Simulation summary

We ran DFT-LDA on Co (space group Im-3m) and found that its net spin moment is 1.79 Bohr magnetons per atom. Measurements on Co (Im-3m) find a saturation moment per atom of 1.41 μB (bcc).

We ran DFT-LDA on a (10-10) film of VP (about 8 Å thick, with As for the outermost P) (remark: doubtful) and found that its net spin moment is 0.00 Bohr magnetons per atom.